First-principles data

When NiAuSn3 in P21/c is calculated with DFT-PBEsol, the bulk modulus is 87 GPa. We ran MACE-MPA-0 (machine-learned potential) on a neutral Y-on-Rh antisite in Y2Ir3Rh in R-3m (24-atom cell, from the pure elements) and found that its E_f is 1.90 eV. When Mg8Ta3NbO18 in P3, #143 is calculated with DFT-PBEsol, the conduction-band effective mass is 1.56 m_0. When a 2D slab of VTe2 in R3m, #160 (number of layers: 1) is calculated with DFT (LDA), the total magnetic moment per atom is 0.31 Bohr magnetons per atom. We ran HSE12s on BaYCuS3 in Cmcm, #63 and found that its calculated largest eigenvalue gap in the neighborhood of the Fermi level is 2.241 eV and its calculated HOMO-LUMO gap is 2.241 eV. We ran HISS on the VNbO4 (010) surface in Cmm2, #35 (10.0 Å slab) and found that its total magnetic moment per atom is 0.33 Bohr magnetons per atom. When a neutral Ni-on-Pt antisite defect (Ni_Pt) (next to 12 Ni) in MnPt3Ni8 in P2/m, #10 (calculated in a cell of 24 atoms) is calculated with DFT-r2SCAN, the average displacement of first-nearest-neighbor atoms away from the defect site is -0.046 angstrom and the maximum host-atom displacement is 0.052 angstrom. We ran DFT-PBEsol on a neutral interstitial C atom (C_i) in Pt9Zn2Sn in P4/mmm, #123 (calculated in a cell of 24 atoms) and found that its electronic DOS in a window of about ±0.4 eV centered on the Fermi energy is 0.523 states/eV per atom. When HfTaNb2Ni4Si8 in I4mm, #107 is calculated with MACE-MPA-0 (machine-learned potential), the E_f is -0.59 eV atom⁻¹. We ran DFT-PBEsol on Ti2NbRh3 in P4/mmm, #123 and found that its average volume per atom is 14.7 A^3/atom. We ran DFT-r2SCAN on the SrAg4 (100) surface in I4/mmm, #139 (6.4 Å slab) and found that its calculated band gap is 0.00 eV. We ran PET-OMAD-S (machine-learned potential) on the CaV2Ga4 (101) surface in I4/mmm, #139 (8.1 Å slab) and found that its surface formation energy is 1.45 J/m². We ran r2SCAN+rVV10 on a 2D slab of TiMoSe4 in C2/m, #12 (number of layers: 1) and found that its electronic DOS in a window of about ±0.2 eV centered on the Fermi energy is 0.545 states/eV per atom. When Te substituting for Br in Rb2SeBr4 in I4/mmm (1 in 16) is calculated with B3PW91, the calculated largest eigenvalue gap in the neighborhood of the Fermi level is 1.883 eV, the calculated HOMO-LUMO gap is 1.883 eV, the net spin magnetic moment per cell is 1 Bohr magnetons and the maximum site-projected spin moment is 0.433 Bohr magnetons. We ran DFT-HSE06 on V4GaC3 in P6_3/mmc, #194 and found that its electronic DOS in a window of about ±0.4 eV centered on the Fermi energy is 0.283 states/eV per atom. When In at the Ti position (In_Ti) in HfTiSe3Te in P2_1/m, #11 (1 of 4 replaced) is calculated with vdW-DF-cx (remark: doubtful: the average over energy may be far from the value at the Fermi level itself, and can even change the other way), the electronic DOS in a window of about ±0.4 eV centered on the Fermi energy is 0.285 states/eV per atom. When Pb substituting for Ge in V6AlGe in Pm-3 (1 in 4) is calculated with DFT-r2SCAN, the a is 4.796 angstrom, the ⟨d⟩ from the doped site to its 12 NNs is 2.788 angstrom and the per-atom volume change ΔV/V0 is 2.300 %. We ran DFT-HSE06 on the BaGaSbF (100) surface in P4/nmm, #129 (9.6 Å slab) (remark: doubtful: it includes the strain energy of another functional's geometry) and found that its surface formation energy is 0.30 J/m². We ran DFT-r2SCAN on Pb at the Sb position (Pb_Sb) in PdNiSb in F-43m, #216 (1 of 8 replaced) and found that its a is 5.910 angstrom, its ⟨d⟩ from the doped site to its 4 NNs is 2.625 angstrom and its per-atom volume change ΔV/V0 is 0.712 %. When LuScO3 in P6_3/mmc, #194 is calculated with DFT-PBEsol, the calculated largest eigenvalue gap in the neighborhood of the Fermi level is 2.940 eV and the calculated HOMO-LUMO gap is 2.940 eV. When PdInPb in Ima2 is calculated with LAK, the electronic DOS in a window of about ±0.4 eV centered on the Fermi energy is 0.407 states/eV per atom. We ran DFT-PBEsol on a 2D slab of ordered SnS0.25Se1.75 in Cm, #8 (2-layer slab) (remark: doubtful) and found that its ionization potential (IP) is 5.99 eV. When WSi5C6 in P2, #3 is calculated with DFT-HSE06, the electronic DOS in a window of about ±0.4 eV centered on the Fermi energy is 0.311 states/eV per atom. We ran DFT-r2SCAN on V substituting for Cr in C11b Cr2Al in I4/mmm (1 in 18) and found that its a is 2.942 angstrom, its unit cell dimension c is 8.620 angstrom, its ⟨d⟩ from the doped site to its 4 NNs is 2.381 angstrom and its per-atom volume change ΔV/V0 is 0.722 %. When Fr2PdH6 in Fm-3m is calculated with PET-MAD-S 1.6 (machine-learned potential), the bulk modulus is 9 GPa. We ran DFT-HSE06 on the Fe3Si4 (001) surface in C2/m, #12 (4.4 Å slab) and found that its electronic DOS in a window of about ±0.2 eV centered on the Fermi energy is 0.246 states/eV per atom, its spin polarization near EF is -4.60 % and its maximum site-projected spin moment is 2.377 Bohr magnetons. We ran r2SCAN+rVV10 on Y2NiGe in P2_1/m, #11 and found that its calculated band gap is 0.00 eV. We ran HISS on the RbAgC2 (110) surface in P4/mmm, #123 (18.9 Å slab) and found that its calculated band gap is 3.89 eV. We ran DFT-PBEsol on a neutral As vacancy (V_As) (site 1 of 2) in TaNb5As2P4 in Cm, #8 (calculated in a cell of 36 atoms) and found that its electronic DOS in a window of about ±0.4 eV centered on the Fermi energy is 0.359 states/eV per atom. When PtAg3 in Pm-3m, #221 is calculated with DFT-PBEsol, the E_f is 0.01 eV atom⁻¹. When a 2D slab of HfVSnS6 in Cm, #8 (number of layers: 1) is calculated with HSEsol, the ionization potential (IP) is 6.93 eV. We ran HSEsol on the (110) surface of CoNiCu3Al5 in P4mm (8.2 Å film) (remark: doubtful: it includes the strain energy of another functional's geometry) and found that its surface formation energy is 1.57 J/m².